DFT results

Cs3BiTe3 (space group P213) | r2SCAN+rVV10 | elastic shear modulus: 5 GPa | modulus of elasticity in tension: 12 GPa
Y2Be2SiO7 (space group P21) | r2SCAN meta-GGA | elastic shear modulus: 92 GPa | modulus of elasticity in tension: 232 GPa
MgIrGa (space group Pnma) | DFT (PBEsol) | elastic shear modulus: 30 GPa | modulus of elasticity in tension: 84 GPa
MgHgO2 (space group P63/mmc) | r2SCAN meta-GGA | elastic shear modulus: 30 GPa | modulus of elasticity in tension: 82 GPa
Ni2Pt (space group P21/m) | r2SCAN meta-GGA | elastic shear modulus: 94 GPa | modulus of elasticity in tension: 245 GPa
CaPdO$_{2}$ (calcium palladium oxide) (space group #123) | r2SCAN meta-GGA | elastic shear modulus: 56 GPa | modulus of elasticity in tension: 148 GPa
PaC (protactinium carbide) (space group #225) | r2SCAN meta-GGA | elastic shear modulus: 85 GPa | modulus of elasticity in tension: 220 GPa
Er3Zn4Si4 (space group C2/m) | r2SCAN meta-GGA | elastic shear modulus: 57 GPa | modulus of elasticity in tension: 139 GPa